Computed values

Mg2HgSe3 (space group Cc)
functional: r²SCAN+rVV10 and r²SCAN
remark: signs depend on the cell's orientation
piezoelectric strain coefficient (d31): 3.5 pC/N
piezoelectric strain coefficient (d32): 3.2 pC/N
piezoelectric strain coefficient (d33): -6.5 pC/N
piezoelectric strain coefficient (d35): 0.3 pC/N

Ca$_2$AgBiS$_4$ (space group Fmm2, No. 42)
functional: r2SCAN meta-GGA
elastic constant (C44): 22.2 GPa
elastic constant (C55): 33.7 GPa
elastic constant (C66): 23.5 GPa